Simulation summary

When Cr2 O6 U1 (space group No. 162) is calculated with DFT-r2SCAN, the bulk modulus K is 221 GPa.
When N2 Y2 Zr1 (space group No. 71) is calculated with DFT-r2SCAN, the bulk modulus K is 132 GPa.
When rutile SnO2 (space group No. 136) (spin-unpolarized) is calculated with DFT-r2SCAN, the bulk modulus K is 206 GPa. When SnO2 (P42/mnm) is measured, the bulk modulus is 212.3 GPa (adiabatic).
When Ba3 P4 (space group No. 43) is calculated with r2SCAN+rVV10, the bulk modulus K is 40 GPa.